{"compound": "CdBe7S5Se3", "space_group": "P3m1, no. 156", "method": "GAM", "volume [Å³/atom]": 17}
{"compound": "In4Al3Sb3As4", "space_group": "R3m, no. 160", "method": "DFT-r2SCAN", "volume [Å³/atom]": 29}